First-principles data

Task: estimate the PBEsol+DMFT result for Cr2MnZnF8 (space group C2/m) (remark: not the ground state).
Answer: max. long-lived d moment (PM state) 4.922 μB and largest instantaneous d-electron local moment 4.930 μB

Q: What does HSE06 give for a v_Ga (q = 0) center in GaNbF6 (space group R-3) (32-atom simulation cell)?
A: The calculated HOMO-LUMO energy gap ΔEHL is 0.000 eV.

Q: What does HISS give for a Sn_Al center (site 5 of 8) in Al2PAs (space group P3m1) (1 out of 32)?
A: The calculated largest energy gap near the Fermi level is 1.385 eV and the calculated HOMO-LUMO energy gap ΔEHL is 0.000 eV.

Q: What does HSE06 give for GeHfO3 (space group R3m)?
A: The ΔHf is -2.52 eV/atom.

Q: What does PBEsol give for the (001) surface plane of Sn4Ni2Pd (space group C2/m) (thickness t = 15.2 Å)?
A: The specific surface energy is 1.13 J/m2.

Q: What does HSE06+D3(BJ) give for Ta2NiSe6 (space group C2/m) (remark: doubtful: it includes the strain energy of another functional's geometry)?
A: The ΔHf is -0.78 eV/atom.

Task: estimate the HISS result for a Fe_Al center in AlY3O (space group R-3m) (1 out of 7) (remark: doubtful).
Answer: total spin moment ms of the cell 1.84 μB

Task: estimate the r2SCAN+rVV10 result for TiMnO4 (space group P21/c).
Answer: maximum local spin moment 2.546 μB